According to r2SCAN, Al₅Ru₆Nb (Cmmm, #65) has an average partial charge on niobium by Bader partitioning of 1.37 e, an average partial charge on ruthenium by Bader partitioning of -1.89 e and an average partial charge on aluminum by Bader partitioning of 2.00 e.

At the r2SCAN level, Rh4CuZn5 (P4/mmm) shows an average partial charge on rhodium by Bader partitioning of -0.50 e, an average partial charge on copper by Bader partitioning of -0.08 e and an average partial charge on zinc by Bader partitioning of 0.41 e.

At the r2SCAN+rVV10 level, TiU₂Cs₂S₆ (C2/m, #12) shows an average partial charge on cesium by Bader partitioning of 0.81 e, an average partial charge on uranium by Bader partitioning of 2.02 e, an average partial charge on titanium by Bader partitioning of 1.69 e and an average partial charge on sulfur by Bader partitioning of -1.22 e.

According to r2SCAN, Sc2Co2Ge (C2/c) has an average partial charge on scandium by Bader partitioning of 1.51 e, an average partial charge on cobalt by Bader partitioning of -1.03 e and an average partial charge on germanium by Bader partitioning of -0.95 e.

According to r2SCAN, NiRh4Ge2 (R-3m) has an average partial charge on nickel by Bader partitioning of 0.31 e, an average partial charge on rhodium by Bader partitioning of -0.32 e and an average partial charge on germanium by Bader partitioning of 0.49 e.

At the r2SCAN level, indium niobate (Cmmm, #65) shows an average partial charge on indium by Bader partitioning of 2.04 e, an average partial charge on niobium by Bader partitioning of 2.90 e and an average partial charge on oxygen by Bader partitioning of -1.24 e.

According to r2SCAN, BaFeRuAs2 (I-4m2) has an average partial charge on barium by Bader partitioning of 1.31 e, an average partial charge on iron by Bader partitioning of 0.54 e, an average partial charge on ruthenium by Bader partitioning of -0.23 e and an average partial charge on arsenic by Bader partitioning of -0.81 e.

According to r2SCAN+rVV10, Ba2CdTe2F2 (P-4m2) has an average partial charge on barium by Bader partitioning of 1.57 e, an average partial charge on cadmium by Bader partitioning of 0.56 e, an average partial charge on tellurium by Bader partitioning of -0.99 e and an average partial charge on fluorine by Bader partitioning of -0.86 e.

At the r2SCAN level, Ir₆SrSiSb₃ (P6̄m2, #187) shows an average partial charge on strontium by Bader partitioning of 1.36 e, an average partial charge on iridium by Bader partitioning of -0.70 e, an average partial charge on silicon by Bader partitioning of 1.50 e and an average partial charge on antimony by Bader partitioning of 0.44 e.

According to r2SCAN, Ca2Cu4ZnSi3 (P-4m2) has an average partial charge on calcium by Bader partitioning of 1.39 e, an average partial charge on copper by Bader partitioning of -0.45 e, an average partial charge on zinc by Bader partitioning of 0.08 e and an average partial charge on silicon by Bader partitioning of -0.36 e.

According to r2SCAN, Sc4PtAg3 (P4/mmm) has an average partial charge on scandium by Bader partitioning of 1.58 e, an average partial charge on platinum by Bader partitioning of -1.94 e and an average partial charge on silver by Bader partitioning of -1.47 e.

At the r2SCAN level, BaPd4B (P6/mmm) shows an average partial charge on barium by Bader partitioning of 1.27 e, an average partial charge on palladium by Bader partitioning of -0.34 e and an average partial charge on boron by Bader partitioning of 0.10 e.

At the r2SCAN level, LaCu4In (F-43m) shows an average partial charge on lanthanum by Bader partitioning of 1.36 e, an average partial charge on copper by Bader partitioning of -0.30 e and an average partial charge on indium by Bader partitioning of -0.14 e.

According to r2SCAN, Mo₃InLiK₂O₁₂ (P2₁, #4) has an average partial charge on potassium by Bader partitioning of 0.89 e, an average partial charge on lithium by Bader partitioning of 0.92 e, an average partial charge on indium by Bader partitioning of 2.08 e, an average partial charge on molybdenum by Bader partitioning of 2.73 e and an average partial charge on oxygen by Bader partitioning of -1.08 e.

According to r2SCAN, Pt₃RuLa₆ (P2₁/c, #14) has an average partial charge on lanthanum by Bader partitioning of 1.27 e, an average partial charge on ruthenium by Bader partitioning of -1.85 e and an average partial charge on platinum by Bader partitioning of -1.92 e.

At the r2SCAN level, strontium disulfide (I4/mcm, #140) shows an average partial charge on strontium by Bader partitioning of 1.53 e and an average partial charge on sulfur by Bader partitioning of -0.77 e.